Calculated properties

ωB97X-D3(BJ) run on gas-phase proton-transfer reaction Ti(OH)Cl3 + H2O → Ti(OH)2Cl2 + HCl finished: activation entropy at 298 K and 1 bar (from separated reactants, singlet path) = -162.0 J/(mol K), zero-point contribution to the activation enthalpy (from separated reactants, singlet path) = -4.8 kJ/mol
ωB97X-D3(BJ) run on protolytic cleavage of a ligand from RhF6 by HN(CH3)2 yielding Rh(N(CH3)2)F5 and HF in the gas phase finished: activation entropy at 298 K and 1 bar (from separated reactants, quartet path) = -125.7 J/(mol K), zero-point contribution to the activation enthalpy (from separated reactants, quartet path) = -8.5 kJ/mol
ωB97X-D3(BJ) run on gas-phase proton-transfer reaction InH(CH3)2 + H2 → InH2(CH3) + CH4 finished: activation entropy at 298 K and 1 bar (from separated reactants, singlet path) = -114.5 J/(mol K), zero-point contribution to the activation enthalpy (from separated reactants, singlet path) = 10.6 kJ/mol
ωB97X-D3(BJ) run on protolytic ligand exchange V(N(CH3)2)4 + CH3OH → V(N(CH3)2)3(CH3O) + HN(CH3)2 in the gas phase finished: activation entropy at 298 K and 1 bar (from separated reactants, doublet path) = -180.3 J/(mol K), zero-point contribution to the activation enthalpy (from separated reactants, doublet path) = -0.9 kJ/mol
ωB97X-D3(BJ) run on gas-phase formation of SiH2F2 and BH2F from SiHF3 and BH3 via ligand exchange finished: activation entropy at 298 K and 1 bar (from separated reactants, singlet path) = -142.0 J/(mol K), zero-point contribution to the activation enthalpy (from separated reactants, singlet path) = 15.3 kJ/mol
ωB97X-D3(BJ) (ωB97X-V for some structures) run on gas-phase formation of CoH(CO)3 and Al(CH2CHCH2)(CH3)2 from Co(CH2CHCH2)(CO)3 and AlH(CH3)2 via ligand exchange finished: activation entropy at 298 K and 1 bar (from separated reactants, singlet path) = -170.6 J/(mol K), zero-point contribution to the activation enthalpy (from separated reactants, singlet path) = -0.5 kJ/mol
ωB97X-D3(BJ) run on the gas-phase oxidative addition Ir(hfac)(CO)2 + CH3OH → IrH(CH3O)(hfac)(CO)2, hfac: hexafluoroacetylacetonate finished: activation entropy at 298 K and 1 bar (from separated reactants, singlet path) = -158.0 J/(mol K), zero-point contribution to the activation enthalpy (from separated reactants, singlet path) = -8.0 kJ/mol
PBE0-D3(BJ) run on gas-phase reaction Hf(NEtMe)(OMe)3 → Hf(NHMe)(OMe)3 + C2H4 (remark: not checked against measurements) finished: activation entropy at 298 K and 1 bar (one step) = -2 J/(mol K)
PBE0-D3(BJ) run on gas-phase reaction SnH3Ph → SnH2 + C6H6 (remark: not checked against measurements) finished: activation entropy at 298 K and 1 bar (one step) = 0 J/(mol K)
ωB97X-D3(BJ) run on gas-phase reaction between OsO4 and SiH2Cl2 yielding the addition product OsO3(SiH2ClO)Cl finished: activation entropy at 298 K and 1 bar (from separated reactants, singlet path) = -158.2 J/(mol K), zero-point contribution to the activation enthalpy (from separated reactants, singlet path) = 3.8 kJ/mol
ωB97X-D3(BJ) run on gas-phase reaction CoCp2 + SiF(OSiH3)3 → CoCpF + Si(OSiH3)3(cyclo[CHCHCHCHCH]), second reactant: a molecular model of a fluoride; surface modeled: silica finished: activation entropy at 298 K and 1 bar (from separated reactants, quartet path) = -198.8 J/(mol K), zero-point contribution to the activation enthalpy (from separated reactants, quartet path) = 4.8 kJ/mol
ωB97X-D3(BJ) run on the gas-phase protolysis Al(C2H5)3 + CH3C(O)OH → Al(CH3C(O)O)(C2H5)2 + C2H6 finished: activation entropy at 298 K and 1 bar (from separated reactants, singlet path) = -191.8 J/(mol K), zero-point contribution to the activation enthalpy (from separated reactants, singlet path) = -1.2 kJ/mol
ωB97X-D3(BJ) run on gas-phase abstraction Ru(CH2CHCH2)2(cod) + CH3 → Ru(cyclo[CH2CH2CHCHCH2CHCHCH])(CH2CHCH2)2 + CH4, cod: 1,5-cyclooctadiene finished: activation entropy at 298 K and 1 bar (from separated reactants, doublet path) = -129.6 J/(mol K), zero-point contribution to the activation enthalpy (from separated reactants, doublet path) = -3.4 kJ/mol
PBE0-D3(BJ) run on the gas-phase reaction ZnMe(OEt) → ZnHMe + MeCHO (remark: not checked against measurements) finished: activation entropy at 298 K and 1 bar (one step) = 0 J/(mol K)
ωB97X-D3(BJ) run on gas-phase proton-transfer reaction WCl5 + CH3CH2OH → W(CH3CH2O)Cl4 + HCl finished: activation entropy at 298 K and 1 bar (from separated reactants, doublet path) = -167.0 J/(mol K), zero-point contribution to the activation enthalpy (from separated reactants, doublet path) = -9.2 kJ/mol
ωB97X-D3(BJ) run on gas-phase formation of CoI(CO)3 and SiH2ICH2CHCH2 from Co(CH2CHCH2)(CO)3 and SiH2I2 via ligand exchange finished: activation entropy at 298 K and 1 bar (from separated reactants, singlet path) = -184.0 J/(mol K), zero-point contribution to the activation enthalpy (from separated reactants, singlet path) = 2.4 kJ/mol
ωB97X-D3(BJ) run on gas-phase reaction SiCl(CH3)2(N(CH3)2) + HCl = SiCl2(CH3)(N(CH3)2) + CH4 finished: activation entropy at 298 K and 1 bar (from separated reactants, singlet path) = -151.4 J/(mol K), zero-point contribution to the activation enthalpy (from separated reactants, singlet path) = 7.7 kJ/mol
ωB97X-D3(BJ) run on gas-phase abstraction reaction between Co(acac)2 and CH3 producing Co(CH3C(O)CHC(CH2)O)(acac) plus CH4, acac: acetylacetonate finished: activation entropy at 298 K and 1 bar (from separated reactants, quintet path) = -122.0 J/(mol K), zero-point contribution to the activation enthalpy (from separated reactants, quintet path) = -2.4 kJ/mol
ωB97X-D3(BJ) run on the gas-phase ligand exchange SiH2I2 + SiCl(CH3)3 → SiHClI2 + SiH(CH3)3 finished: activation entropy at 298 K and 1 bar (from separated reactants, singlet path) = -172.3 J/(mol K), zero-point contribution to the activation enthalpy (from separated reactants, singlet path) = 3.3 kJ/mol
ωB97X-D3(BJ) run on gas-phase abstraction reaction between Rh(Me-amd)(CO)2 and NH2 producing Rh(CH3NC(CH3)NCH2)(CO)2 plus NH3, Me-amd: N,N'-dimethylacetamidinate finished: activation entropy at 298 K and 1 bar (from separated reactants, doublet path) = -172.6 J/(mol K), zero-point contribution to the activation enthalpy (from separated reactants, doublet path) = 7.9 kJ/mol
ωB97X-D3(BJ) run on gas-phase formation of WH2(CH3)4 and AlH2(CH3) from WH(CH3)5 and AlH3 via ligand exchange finished: activation entropy at 298 K and 1 bar (from separated reactants, singlet path) = -183.1 J/(mol K), zero-point contribution to the activation enthalpy (from separated reactants, singlet path) = 21.4 kJ/mol
ωB97X-D3(BJ) run on gas-phase abstraction Nb((CH3)3CN)(N(CH3)2)3 + OH → Nb(CH3C(CH2)(CH3)N)(N(CH3)2)3 + H2O finished: activation entropy at 298 K and 1 bar (from separated reactants, doublet path) = -142.6 J/(mol K), zero-point contribution to the activation enthalpy (from separated reactants, doublet path) = -4.0 kJ/mol
ωB97X-D3(BJ) run on gas-phase proton-transfer reaction TiBr2Cl2 + HCl → TiBrCl3 + HBr finished: activation entropy at 298 K and 1 bar (from separated reactants, singlet path) = -138.1 J/(mol K), zero-point contribution to the activation enthalpy (from separated reactants, singlet path) = -3.8 kJ/mol
ωB97X-D3(BJ) run on gas-phase protolysis Cu(iPr-amd) + HN(CH3)2 → Cu(N(CH3)2) + HiPr-amd, HiPr-amd: N,N'-diisopropylacetamidine, iPr-amd: N,N'-diisopropylacetamidinate finished: activation entropy at 298 K and 1 bar (from separated reactants, singlet path) = -187.8 J/(mol K), zero-point contribution to the activation enthalpy (from separated reactants, singlet path) = -5.2 kJ/mol
ωB97X-D3(BJ) run on the gas-phase ligand exchange Rh(hfac)(CO)2 + SiH2Cl2 → RhCl(CO)2 + SiH2ClOC(CF3)(CHC(CF3)(O)), hfac: hexafluoroacetylacetonate finished: activation entropy at 298 K and 1 bar (from separated reactants, singlet path) = -178.9 J/(mol K), zero-point contribution to the activation enthalpy (from separated reactants, singlet path) = 2.3 kJ/mol
ωB97X-D3(BJ) run on O + Si(CH3)4 → OH + Si(CH2)(CH3)3 (abstraction, gas phase) finished: activation entropy at 298 K and 1 bar (from separated reactants, triplet path) = -97.0 J/(mol K), zero-point contribution to the activation enthalpy (from separated reactants, triplet path) = -15.7 kJ/mol
ωB97X-D3(BJ) run on gas-phase oxidative addition Rh(EtCp) + HI → RhH(EtCp)I finished: activation entropy at 298 K and 1 bar (from separated reactants, triplet path) = -134.1 J/(mol K), zero-point contribution to the activation enthalpy (from separated reactants, triplet path) = 2.0 kJ/mol
ωB97X-D3(BJ) run on gas-phase formation of NbH2F3 and SiH3F from NbHF4 and SiH4 via ligand exchange finished: activation entropy at 298 K and 1 bar (from separated reactants, singlet path) = -141.6 J/(mol K), zero-point contribution to the activation enthalpy (from separated reactants, singlet path) = 7.4 kJ/mol
ωB97X-D3(BJ) run on gas-phase reaction between OsO4 and N2H4 yielding the addition product OsO3(NH2NH)(OH) finished: activation entropy at 298 K and 1 bar (from separated reactants, singlet path) = -148.7 J/(mol K), zero-point contribution to the activation enthalpy (from separated reactants, singlet path) = -5.0 kJ/mol
ωB97X-D3(BJ) run on gas-phase silylation reaction CoCl2 + SiHCl3 → Co(SiCl3)Cl + HCl finished: activation entropy at 298 K and 1 bar (from separated reactants, quartet path) = -133.7 J/(mol K), zero-point contribution to the activation enthalpy (from separated reactants, quartet path) = -7.5 kJ/mol
ωB97X-D3(BJ) run on the gas-phase protolysis SnCl4 + HN(CH3)2 → Sn(N(CH3)2)Cl3 + HCl finished: activation entropy at 298 K and 1 bar (from separated reactants, singlet path) = -158.3 J/(mol K), zero-point contribution to the activation enthalpy (from separated reactants, singlet path) = -8.9 kJ/mol